Simulation summary

Tc2SBr2Cl4 (#12) by r²SCAN+rVV10 → density 4.13 g/cm³, energy above competing phases 146 meV/atom, cohesive energy 3.42 eV/atom, states at Fermi level 0.20 per eV per atom
BaLaSbO5 (P21) by DFT-r2SCAN → net magnetic moment 0.00 μB/atom
AlCo2LaO5 (#1) by r²SCAN+U → formation energy -2.55 eV/atom
SnTe3 (#164) by r²SCAN+rVV10 → volume 32.3 Å³/atom
RuSr2O5 (#14) by DFT-r2SCAN → density 5.06 g/cm³, energy above competing phases 36 meV/atom, cohesive energy 5.15 eV/atom
SnZrHfO6 (#14) by r²SCAN+rVV10 → calculated least direct gap 2.65 eV
Sc2Ca2O5 (#2) by DFT-r2SCAN → calculated band gap 4.48 eV
Al3Fe3Ba3Li5NaAs8P (#59) by DFT-PBEsol → calculated band gap 0.00 eV
LiNbO3-type InFeO3 (#161) by r²SCAN+U → formation energy -1.79 eV/atom
diboron trioxide-II by diffusion Monte Carlo on cohesion (with LDA's fixed nodes, against r²SCAN+rVV10) → correction by diffusion Monte Carlo to the cohesive energy -0.09 eV per atom
CuLa2SiN4 (#2) by DFT-r2SCAN → formation energy -1.11 eV/atom
GaBe2CuTe4 (#82) by DFT-HSE06 → calculated band gap 1.62 eV